Calculated properties

Q: What does r2SCAN give for orthorhombic Hf4AuZn3 (No. 25)?
A: The lattice constant a is 3.300 Å, the lattice constant b is 4.155 Å and the lattice constant c is 10.79 Å.